1. In-Ga-Zn oxide (amorphous, 2:1:1 metal atomic ratio), O atom (bonded to 2 In, 1 Ga and 1 Zn; 2.66 Å from the defect) at an O vacancy (charge 0; the missing O was bonded to 1 In and 2 Ga; nearest metals Ga at 1.6 Å, Ga at 1.6 Å, In at 2.1 Å, Zn at 3.2 Å and In at 3.2 Å): r²SCAN (remark: not checked against measurements; a learned potential made the glass; with the core hole its sign may differ) initial-state oxygen 1s core-electron binding energy minus its mean value in the film without defects 0.34 eV, initial-state ΔBE(O 1s) vs. the same atom without the defect -0.03 eV
2. polar o-ZrO₂ co-doped on the cation sublattice with Ca (3.12%) and Nb (6.25%), fully relaxed, single Zr₂₉Nb₂CaO₆₄ SQS: r²SCAN (remark: not checked against measurements) a-axis length 5.288 Å, b-axis lattice constant 5.068 Å, c 5.098 Å
3. gas-phase dissociation Hnacnac → nacnac + H, parent molecule: N,N'-dimethyl-2,4-pentanediimine (enamine), nacnac: the neutral radical of the N,N'-dimethyl-2,4-pentanediiminato ligand: B2GP-PLYP-D3(BJ)//ωB97X-D3(BJ) (remark: not checked against measurements; spin-contaminated) energy required to break the bond at T = 0 K 3.96 eV
4. amorphous InGaZnO4, Ga atom (bonded to 6 O; 3.73 Å from the defect) at an O vacancy holding one H (charge +1; as H on metal; the missing O was bonded to 1 In, 1 Ga and 1 Zn; nearest metals Ga at 1.7 Å, Zn at 2.1 Å, In at 2.3 Å, Zn at 2.8 Å and Zn at 3.0 Å): r²SCAN (remark: not checked against measurements; a learned potential made the glass; without the cell's charged background, about 0.2 eV higher per unit of positive charge; with the core hole its sign may differ) initial-state gallium 1s core-electron binding energy minus its mean value in the film without defects -0.09 eV, initial-state ΔBE(Ga 1s) vs. the same atom without the defect -0.01 eV
5. Si(100)-(2×1):Cl with one Cl on each dimer atom, etch step (*Ge)SiCl3 + HCl(g) → *GeH + SiCl4(g) (HCl breaking the last Si-Ge back bond; once the site has reacted with 2 Cl2; Ge in place of two of the site's Si neighbours), lateral cell area of 1.18 nm²: r2SCAN+rVV10 (remark: this method missed its lab check on barriers; a higher saddle may lie on the way; a lower path may exist; includes the strain of a crowded layer; other bonds change too) activation barrier from an intermediate 2.36 eV, transition state energy with respect to the separated reactants 0.37 eV, transition-state energy relative to the adsorbed products 3.43 eV
6. bare W(110) surface, full inhibitor layer of pyridine (bound by pyridine → C5H4N* + ½ H2), supercell area 1.48 nm², surface density 4.7 molecules per nm²: r2SCAN+rVV10 (remark: this method missed its lab check on layers' densities and losses) average ΔE of reaction per molecule -1.81 eV, energy change on re-adsorption of the most loosely bound inhibitor molecule -1.52 eV
7. In-Ga-Zn oxide (amorphous, 2:1:2 metal atomic ratio), Zn atom (bonded to 5 O; 2.69 Å from the defect) at interstitial H (charge -1; as a hydroxyl; nearest metals Ga at 2.4 Å, Zn at 2.4 Å, Zn at 2.6 Å, Zn at 2.7 Å and Zn at 2.9 Å): r²SCAN (remark: such values missed their lab check; a learned potential made the glass; metals trap two of the electrons, and in HSE06 such forms are almost never as stable as charge +1; includes a lasting rearrangement of the glass) nuclear quadrupole coupling constant C_Q of ⁶⁷Zn -19.8 MHz, asymmetry parameter η of the electric field gradient tensor 0.26
8. α-cristobalite SiO2(101) with 4.9 Si-CH3 per nm², band of the antisymmetric C-H stretch of CH3 bonded to Si (16 modes per cell), lateral cell size 1.6 nm²: GGA-PBEsol (remark: such values missed their lab check in r2SCAN+rVV10) intensity-weighted mean harmonic frequency 3050 cm⁻¹
9. clean (100)-oriented TiN surface, (tert-butyl)(dimethylamino)dimethylsilane adsorbed, lateral cell area: 1.16 nm²: transition-state theory on optB88-vdW//r2SCAN+rVV10 (remark: not checked against measurements) Arrhenius activation energy for molecular desorption (250 °C) 0.95 eV, log10 of the rate constant for non-dissociative desorption in s⁻¹ at 150 °C 8.2, log10 of the rate constant for non-dissociative desorption in s⁻¹ at 250 °C 10.4, log10 of the rate constant for non-dissociative desorption in s⁻¹ at 350 °C 11.9, log10 of the rate constant for non-dissociative desorption in s⁻¹ at 450 °C 12.9
10. missing oxygen atom in amorphous In-Ga-Zn oxide with In, Ga and Zn in the atomic ratio 5:1:6, 162-atom supercell, sample 5: HSE06 (relaxed in HSE06) + transition-state theory with r2SCAN prefactors (remark: a learned potential made the glass; not checked against measurements) log10 of the defect diffusivity in cm²/s, charge +2, 100 °C -15.5, log10 of the defect diffusivity in cm²/s, charge +2, 200 °C -12.4, log10 of the defect diffusivity in cm²/s, charge +2, 300 °C -10.5, log10 of the defect diffusivity in cm²/s, charge +2, 400 °C -9.1
11. AlMe2Cl adsorbed on amorphous Ta2O5 with 4.7 OH per nm², coverage 0.79 per nm², intact: r2SCAN+rVV10 (remark: not checked against measurements; one small patch, and a learned potential made the glass; counts from the monomer, though the vapour can be largely dimers; the surface is metastable, as it has a lower form) adsorption energy (negative if bound) -2.14 eV
12. H-terminated Ge(100)-(2×1) with one H per dimer atom, reaction Ge-H* + HfCl4 → Ge-Cl* + HfHCl3 (ligand's swap with surface hydrogen), 1.28 nm² slab cell: HSE06-D3(BJ)//r2SCAN+rVV10 (remark: not checked against measurements) E_ads before reaction (negative = bound) -0.79 eV, reaction energy ΔE, separated reactants → separated products 1.23 eV, ΔE_rxn from the separated reactants to the adsorbed products, prior to desorption 0.28 eV, desorption energy E_des (gaseous product) 0.95 eV